First-principles data

When a Zn atom (bonded to 4 O; 3.64 Å from the defect) at an O vacancy holding two H (charge 0; as two H on metals; the missing O was bonded to 3 In and 1 Zn; nearest metals Zn at 1.9 Å, In at 2.2 Å, In at 2.2 Å, In at 2.3 Å and Zn at 3.0 Å) in InGaZnO4 with an amorphous structure is calculated with LAK on r²SCAN geometries (remark: such values missed their lab check; a learned potential made the glass), the electric quadrupole interaction constant C_Q(⁶⁷Zn) is 49.8 MHz.